First-principles data

Task: estimate the DFT (r2SCAN) result for Hf6 N8 Sc1 (space group Fm-3m).
Answer: computed band gap 0.00 eV

Task: estimate the the study of adsorption in HSE06+D4 (starting from r2SCAN's structures) result for the (100) surface of CoGa5O9 (space group C2/m).
Answer: adsorption energy of H2O by HSE06+D4 -1.11 eV, adsorption energy of NH3 by HSE06+D4 -1.65 eV and adsorption energy of H2O less that of NH3 by HSE06+D4 0.53 eV

Q: What does DFT (r2SCAN) give for a (0001) slab of C6 Hf6 Sn4 Ta3 (space group P6<sub>3</sub>/mmc)?
A: The surface energy is 0.56 J/m2.

Q: What does DFT (r2SCAN) give for Mo2 O8 Sm1 Tl1 (space group P4/nnc)?
A: The volume is 15.5 Å³/atom.

Task: estimate the r2SCAN+D4 result for Al1 Te3 (space group P-3m1).
Answer: density 5.20 g/cm³ and energy above competing phases 143 meV/atom

Task: estimate the r2SCAN, initial state alone result for CaGe (space group Cmcm) (element: Ca).
Answer: mean initial-state estimate of the Ca 2p3/2 binding energy 345.41 eV and range of the initial-state estimates of Ca 2p3/2 over the sites 0.00 eV

Q: What does DFT (r2SCAN) give for a (001) slab of Ca1 Mg1 O6 Sr1 Te1 (space group Pc)?
A: The surface energy is 1.40 J/m2.

Q: What does DFT (r2SCAN) give for ordered InAs<sub>0.5</sub>P<sub>0.5</sub> (space group Pna2<sub>1</sub>)?
A: The formation energy is -0.38 eV/atom.

Task: estimate the DFT (r2SCAN) result for B36 Er1 V17 (space group P6/mmm) (remark: 4f moments left out).
Answer: magnetic moment 0.00 μB/atom

Task: estimate the r2SCAN+rVV10 result for O4 Sb1 Sc1 (space group P-42<sub>1</sub>m).
Answer: bulk modulus 203 GPa

Task: estimate the DFT (r2SCAN) result for Ca3HfSi2O9 (space group P21/c).
Answer: shear modulus 60 GPa and Young's modulus 152 GPa

Q: What does r2SCAN+rVV10 give for lithium fluoride (space group Fm-3m)?
A: The bulk modulus is 80 GPa.
When LiF (Fm-3m) is measured, the bulk modulus is 67 GPa (cubic, polycrystal, 293 K).

Task: estimate the DFT (r2SCAN) result for Ru1 Si1 Sr1 (space group P2<sub>1</sub>3).
Answer: volume 22.6 Å³/atom

Task: estimate the DFT (r2SCAN) result for TlVO3 (space group P21/c).
Answer: volume 16.7 Å³/atom

Q: What does r2SCAN+U+rVV10 give for Cu4 O5 W1 (space group P4/nmm)?
A: The formation energy is -1.05 eV/atom.

Task: estimate the DFT (r2SCAN) result for Ca1 Ce1 Nb2 O8 (space group C2).
Answer: volume 12.6 Å³/atom